DFT results

Task: estimate the DFT (PBEsol) result for C1 Si7 Sn4 (No. 156).
Answer: bulk modulus B 71 GPa

Task: estimate the MN12-SX result for C₄H₈N₂O₄ (No. 12) (at 2 GPa).
Answer: calculated lowest direct bandgap 4.690 eV

Task: estimate the r2SCAN meta-GGA result for ordered In₀.₇₅Ga₀.₂₅Sb (No. 121) (-2% uniaxial strain along [110]).
Answer: strain-induced change in total energy 2.889 meV per atom and uniaxial normal stress (compression negative) -1.316 GPa

Task: estimate the HSE06+D3(BJ) result for C17H13F3O5S (P-1) (at 2 GPa).
Answer: calculated band gap 2.1 eV